RPBE//r2SCAN+rVV10 gives the reaction S(surface) + HCl(g) + 1/2 H2(g) → Cl(surface) + H2S(g) on single-layer MoS2 after substitution of 1.4 S/nm² by Cl (1.40 nm² surface cell) (remark: not checked against measurements) a coverage-averaged reaction energy, 0 → this coverage of 1.83 eV. HSE06//r2SCAN+rVV10 gives the reaction 1/2 Cl2(g) → Cl(surface) on Cl-covered Si(100) at 10.2 Cl atoms/nm², starting from the clean p(2×2) buckled-dimer surface (1.18 nm² surface cell) (remark: r2SCAN+rVV10 missed its lab check on metals; a rebuilt layer, which a real surface needn't reach) a coverage-averaged reaction energy, 0 → this coverage of -2.16 eV and an average ΔE of reaction over the coverage range from 8.5 per nm² to the present coverage of -1.69 eV. r2SCAN+rVV10 predicts that the reaction HBr(g) → HBr(surface, split or whole) on initially bare a-InGaZnO4 with 3.4 HBr adsorbed per nm² (1.16 nm² surface cell) (remark: not checked against measurements; a rebuilt layer, which a real surface needn't reach; one patch of a glass that a learned potential made) has a coverage-averaged reaction energy, 0 → this coverage of -2.60 eV and an average ΔE of reaction over the coverage range from 1.7 per nm² to the present coverage of -2.61 eV. RPBE//r2SCAN+rVV10 predicts that the reaction O(g) → O(surface) on initially bare W(110), after adsorbing 21.2 O per nm² (0.85 nm² cell) (remark: r2SCAN+rVV10 missed its lab check; a rebuilt layer, which a real surface needn't reach; this coverage is unstable against its neighbours, or a lower structure was missed) has a coverage-averaged reaction energy, 0 → this coverage of -5.90 eV. rev-vdW-DF2//r2SCAN+rVV10 gives the reaction 1/2 Cl2(g) → Cl(surface) on Cl-covered Mo(110) at a coverage of 1.2 Cl atoms/nm², starting from the clean surface (0.84 nm² surface cell) (remark: r2SCAN+rVV10 missed its lab check) a coverage-averaged reaction energy, 0 → this coverage of -3.01 eV. (RPA+rSE)@PBEsol//r2SCAN+rVV10 predicts that the reaction O(surface) + H2S(g) → S(surface) + H2O(g) on initially bare bixbyite In2O3(111), after replacing 3.4 O per nm² by S (1.78 nm² cell) (remark: not checked against measurements) has a coverage-averaged reaction energy, 0 → this coverage of -0.89 eV. rev-vdW-DF2//r2SCAN+rVV10 gives the reaction H2O(g) → O(surface) + H2(g) on O-covered Al(110) at a coverage of 4.4 O atoms/nm², starting from the clean surface (0.90 nm² surface cell) (remark: r2SCAN+rVV10 missed its lab check; a rebuilt layer, which a real surface needn't reach) a coverage-averaged reaction energy, 0 → this coverage of -2.04 eV. HSE06//r2SCAN+rVV10 predicts that the reaction N(surface) + 3 HF(g) → 3 F(surface) + NH3(g) on AlN(10-10), initially unterminated, after 3.2 N/nm² were exchanged for 3 F each (0.93 nm² surface cell) (remark: not checked against measurements) has a coverage-averaged reaction energy, 0 → this coverage of -5.72 eV and an average ΔE of reaction over the coverage range from 2.2 per nm² to the present coverage of -4.76 eV. RPBE//r2SCAN+rVV10 gives the reaction 1/2 F2(g) → F(surface) on bare RuAl(110) following fluorine adsorption, 8.0 × 10¹⁴ cm⁻² F added (1.00 nm² surface cell) (remark: r2SCAN+rVV10 missed its lab check; a rebuilt layer, which a real surface needn't reach; r2SCAN+rVV10's magnetism here may be an artefact) a coverage-averaged reaction energy, 0 → this coverage of -3.70 eV and an average ΔE of reaction over the coverage range from 4.0 per nm² to the present coverage of -3.98 eV. r2SCAN+rVV10 gives the reaction HCl(g) → HCl(surface, split or whole) on OH-bearing a-Al2O3 + 7.2 HCl(ads)/nm² in a rearranged geometry (1.11 nm² surface cell) (remark: not checked against measurements; a rebuilt layer, which a real surface needn't reach; one patch of a glass that a learned potential made) a coverage-averaged reaction energy, 0 → this coverage of -0.90 eV and an average ΔE of reaction over the coverage range from 5.4 per nm² to the present coverage of -0.40 eV. RPBE//r2SCAN+rVV10 gives the reaction O(surface) + H2S(g) → S(surface) + H2O(g) on ZrO2(-111) (monoclinic, initially bare) after O → S substitution at 5.3 nm⁻² (1.33 nm² surface cell) (remark: not checked against measurements) a coverage-averaged reaction energy, 0 → this coverage of 0.28 eV and an average ΔE of reaction over the coverage range from 3.0 per nm² to the present coverage of 0.66 eV. r2SCAN+rVV10 gives the reaction OH(surface) + 1/2 Cl2(g) → Cl(surface) + 1/2 O2(g) + 1/2 H2(g) on hydroxylated monoclinic HfO2(001), with 7.6 bridging OH per nm², after replacing 0.9 OH per nm² by Cl (1.05 nm² cell) (remark: not checked against measurements) a coverage-averaged reaction energy, 0 → this coverage of 1.60 eV. RPBE//r2SCAN+rVV10 gives the reaction NH3(g) → N(surface) + 3/2 H2(g) on N-covered Cu(111) at a coverage of 13.7 N atoms/nm², starting from the clean surface (0.66 nm² surface cell) (remark: r2SCAN+rVV10 missed its lab check; a rebuilt layer, which a real surface needn't reach) a coverage-averaged reaction energy, 0 → this coverage of 2.33 eV. (RPA+rSE)@PBEsol//r2SCAN+rVV10 predicts that the reaction HCl(g) → HCl(surface, split or whole) on hydroxylated wurtzite ZnO(0001) with 5.6 bridging OH per nm², plus 5.5 HCl per nm² adsorbed on it (1.08 nm² surface cell) (remark: not checked against measurements; a rebuilt layer, which a real surface needn't reach; the polar slab has an unscreened field) has a coverage-averaged reaction energy, 0 → this coverage of -1.80 eV. HSE06//r2SCAN+rVV10 gives the reaction OH(surface) + 1/2 Cl2(g) → Cl(surface) + 1/2 O2(g) + 1/2 H2(g) on GaN(0001), with OH on three in four of the top Ga atoms and H2O on the rest, after replacing 2.9 OH per nm² by Cl (1.05 nm² cell) (remark: not checked against measurements; the polar slab has an unscreened field; the starting surface has a lower form) a coverage-averaged reaction energy, 0 → this coverage of 1.10 eV. RPBE//r2SCAN+rVV10 gives the reaction H2S(g) → S(surface) + H2(g) on S-covered Ir(111) at a coverage of 3.9 S atoms/nm², starting from the clean surface (0.76 nm² surface cell) (remark: r2SCAN+rVV10 missed its lab check) a coverage-averaged reaction energy, 0 → this coverage of -1.72 eV.